Simulation summary

O/Lu(1 ML)/Sc(0001) (ε = +7%) | PET-MAD (a learned potential) | O adsorption energy at 1/4 ML -7.30 eV | O adsorption energy from 1/4 to 1/2 ML -7.07 eV | O adsorption energy from 1/2 to 1 ML -7.11 eV | upright O vibration at 1/4 ML 335 cm⁻¹
oxygen adsorbed on a Ni bilayer on Co(0001) at a strain of +1.5% | BEEF-vdW (VASP) | O adsorption energy at 1/4 ML -2.29 eV | change in work function at 1/4 ML 0.76 eV
oxygen on Pb(111) at +3% strain | the mean of r2SCAN and BEEF-vdW | O adsorption energy at 1/4 ML -1.44 eV | O adsorption energy from 1/4 to 1/2 ML -1.51 eV | O adsorption energy from 1/2 to 1 ML -1.51 eV | upright O vibration at 1/4 ML 235 cm⁻¹ | energy of swapping the top two layers under oxygen 0.00 eV/atom
O/Mo(1 ML)/Pt(111) (ε = +3%) | the mean of r2SCAN and BEEF-vdW | O adsorption energy at 1/4 ML -4.50 eV | O adsorption energy from 1/4 to 1/2 ML -4.39 eV | O adsorption energy from 1/2 to 1 ML -3.91 eV | change in work function at 1/4 ML -0.20 eV | upright O vibration at 1/4 ML 488 cm⁻¹ | energy of swapping the top two layers under oxygen 0.82 eV/atom
oxygen on a monolayer of Ni on Zn on Cu(111) at +3% strain | r2SCAN (VASP, four layers) | O adsorption energy at 1/4 ML -2.81 eV | change in work function at 1/4 ML 0.52 eV | upright O vibration at 1/4 ML 481 cm⁻¹
O* on the Ru monolayer of Ru/Ir/Re(0001) with +8% applied strain | PET-MAD (a learned potential) | O adsorption energy at 1/4 ML -4.53 eV | O adsorption energy from 1/4 to 1/2 ML -3.82 eV | O adsorption energy from 1/2 to 1 ML -3.06 eV | upright O vibration at 1/4 ML 381 cm⁻¹
oxygen adlayer on an Y(0001) slab strained by -3% | r2SCAN (VASP) | O adsorption energy at 1/4 ML -6.45 eV | change in work function at 1/4 ML 0.21 eV | upright O vibration at 1/4 ML 252 cm⁻¹
O/V(1 ML)/Ru(0001) (ε = +3%) | PET-MAD (a learned potential) | O adsorption energy at 1/4 ML -6.74 eV | O adsorption energy from 1/4 to 1/2 ML -6.19 eV | O adsorption energy from 1/2 to 1 ML -5.47 eV | upright O vibration at 1/4 ML 512 cm⁻¹
oxygen adlayer on a Pt(111) slab strained by -1% | BEEF-vdW (Quantum ESPRESSO, free layers: 2, k points: 12, layers: 4) | O adsorption energy at 1/4 ML -0.891 eV | O adsorption energy from 1/4 to 1/2 ML -0.336 eV | change in work function at 1/4 ML 0.16 eV | upright O vibration at 1/4 ML 448 cm⁻¹
oxygen adlayer on an Al(111) slab strained by +7.5% | PET-MAD (a learned potential) | O adsorption energy at 1/4 ML -5.37 eV | O adsorption energy from 1/4 to 1/2 ML -5.83 eV | O adsorption energy from 1/2 to 1 ML -6.43 eV | upright O vibration at 1/4 ML 349 cm⁻¹
oxygen on Pd(111) at +1.5% strain | BEEF-vdW (VASP) | O adsorption energy at 1/4 ML -1.19 eV | change in work function at 1/4 ML 0.63 eV
O/Pd(1 ML)/Ir(111) (ε = -2%) | BEEF-vdW (Quantum ESPRESSO, free layers: 2, k points: 12, layers: 4) | O adsorption energy at 1/4 ML -0.767 eV | O adsorption energy from 1/4 to 1/2 ML 0.0342 eV | O adsorption energy from 1/2 to 1 ML 1.29 eV | change in work function at 1/4 ML 0.89 eV | upright O vibration at 1/4 ML 462 cm⁻¹
oxygen on a monolayer of Fe on Pt on Ag(111) at -4.8% strain | BEEF-vdW (Quantum ESPRESSO) | O adsorption energy at 1/4 ML -3.52 eV | O adsorption energy from 1/4 to 1/2 ML -2.91 eV | O adsorption energy from 1/2 to 1 ML -1.65 eV | change in work function at 1/4 ML 0.50 eV | upright O vibration at 1/4 ML 401 cm⁻¹
O* on the Tc monolayer of Tc/Ir/Re(0001) with +2% applied strain | PET-MAD (a learned potential) | O adsorption energy at 1/4 ML -4.73 eV | O adsorption energy from 1/4 to 1/2 ML -4.52 eV | O adsorption energy from 1/2 to 1 ML -4.04 eV | upright O vibration at 1/4 ML 492 cm⁻¹
O* on the Pd monolayer of Pd/Rh/Ir(111) with +1% applied strain | BEEF-vdW (VASP) | O adsorption energy at 1/4 ML -0.771 eV | change in work function at 1/4 ML 0.87 eV
O* on the Pt monolayer of Pt/Ir/Ru(0001) with +6% applied strain | PET-MAD (a learned potential) | O adsorption energy at 1/4 ML -2.17 eV | O adsorption energy from 1/4 to 1/2 ML -1.59 eV | O adsorption energy from 1/2 to 1 ML -0.62 eV | upright O vibration at 1/4 ML 413 cm⁻¹
oxygen adlayer on a Ta(110) slab strained by -1% | PET-MAD (a learned potential) | O adsorption energy at 1/4 ML -6.31 eV | O adsorption energy from 1/4 to 1/2 ML -5.77 eV | O adsorption energy from 1/2 to 1 ML -4.93 eV | upright O vibration at 1/4 ML 527 cm⁻¹
oxygen on Rh(111) at +3% strain | r2SCAN (our DFT code) | O adsorption energy at 1/4 ML -2.10 eV | O adsorption energy from 1/4 to 1/2 ML -1.68 eV | upright O vibration at 1/4 ML 443 cm⁻¹
O* on the Al monolayer of Al/Pt/Ru(0001) with -0.5% applied strain | HSE06 (VASP) | O adsorption energy at 1/4 ML -4.58 eV | O adsorption energy from 1/4 to 1/2 ML -4.73 eV | O adsorption energy from 1/2 to 1 ML -5.05 eV | change in work function at 1/4 ML 0.24 eV
O* on +2%-strained Ru_ML/Rh/Ru(0001) | the mean of r2SCAN and BEEF-vdW | O adsorption energy at 1/4 ML -2.98 eV | O adsorption energy from 1/4 to 1/2 ML -2.51 eV | O adsorption energy from 1/2 to 1 ML -1.90 eV | change in work function at 1/4 ML 0.21 eV | upright O vibration at 1/4 ML 446 cm⁻¹ | energy of swapping the top two layers under oxygen 0.039 eV/atom
O/Re(1 ML)/Mo(110) (ε = +4%) | PET-MAD (a learned potential) | O adsorption energy at 1/4 ML -4.49 eV | O adsorption energy from 1/4 to 1/2 ML -4.10 eV | O adsorption energy from 1/2 to 1 ML -3.61 eV | upright O vibration at 1/4 ML 413 cm⁻¹
oxygen on a monolayer of Re on Ir on Re(0001) at +4% strain | PET-MAD (a learned potential) | O adsorption energy at 1/4 ML -4.93 eV | O adsorption energy from 1/4 to 1/2 ML -4.81 eV | O adsorption energy from 1/2 to 1 ML -4.04 eV | upright O vibration at 1/4 ML 497 cm⁻¹
oxygen on Mo(110) at -4.5% strain | PET-MAD (a learned potential) | O adsorption energy at 1/4 ML -4.88 eV | O adsorption energy from 1/4 to 1/2 ML -4.55 eV | O adsorption energy from 1/2 to 1 ML -3.92 eV | upright O vibration at 1/4 ML 505 cm⁻¹
oxygen on Nb(110) at +7.5% strain | r2SCAN (VASP, free layers: 2, k points: 12, layers: 4) | O adsorption energy at 1/4 ML -5.28 eV | change in work function at 1/4 ML -0.20 eV